A surface Mo atom (bonded to 10 Mo, and to 2 C of the adsorbate; 0.1 Å above the adsorbate-free surface's top heavy atom; one of 2 alike) beside intact adsorbed Pt(MeCp)Me3 on clean Mo(110) surface (surface coverage 0.89 nm⁻²) was studied in r2SCAN on r2SCAN+rVV10 geometries (remark: partly dissociated, with a bond stretched by over 18%), where its Bader atomic charge q(Mo) in the electronic ground state equals 0.20 e, its final-state Bader charge of Mo, including the core-hole charge equals -0.26 e and its peak-to-peak variation of the initial-state molybdenum 3d5/2 shift among like atoms equals 0.05 eV.